| crystal | symmetry | method | result |
|---|---|---|---|
| Nb$_{2}$MnRu | P4/mmm, #123 | r2SCAN | ε$_{2}$ at 3 eV excluding the intraband (Drude) term 27; ε$_{2}$ at 5 eV excluding the intraband (Drude) term 20 |
| MnCrVSe$_{4}$ | Cm, #8 | r2SCAN | spontaneous magnetization 0.82 T; spin polarisation P(E$_{F}$) 100 % |
| CsGdBeF$_{6}$ | P2$_{1}$/m, #11 | r2SCAN | effective hole mass parallel to b 36 mₑ; hole effective mass at 10° from the a axis 38 mₑ |
| MgBeTe$_{2}$ | I-42d, #122 | r²SCAN+rVV10 | V$_{zz}$(Mg) 0.62 ×10²¹ V/m²; quadrupole asymmetry parameter for magnesium 0.00; magnitude of C$_{Q}$(Mg) 2.98 MHz; Mg NQR frequency ν$_{NQR}$ (highest line) 0.893 MHz; V$_{zz}$(Be) -0.02 ×10²¹ V/m²; quadrupole asymmetry parameter for beryllium 0.00 |
| Ti$_{6}$PdBi | Pm-3, #200 | r2SCAN | formation enthalpy -0.2 eV per atom |
| Cs2TiO(P2O7) | P212121 | r²SCAN shifted to the HSE06 gap | absorption threshold for vertical transitions at α = 1 μm⁻¹ 5.65 eV; calculated absorption edge offset above E$_{g}$ 0.09 eV; absorption threshold for vertical transitions at α = 10 μm⁻¹ 6.42 eV; coefficient of direct absorption for 589 nm light 0.00 per μm; ideal solar cell efficiency for a 0.5 μm thick absorber with direct absorption only 0.0 % |
| Ba$_{3}$Zn$_{2}$Ga$_{3}$ | Cmcm, #63 | r2SCAN | formation enthalpy -0.4 eV per atom |
| CsCrCl3 | C2/c | r²SCAN+U+rVV10 | effective hole mass parallel to b 9.0 mₑ; hole effective mass at 4° from the a axis 9.9 mₑ |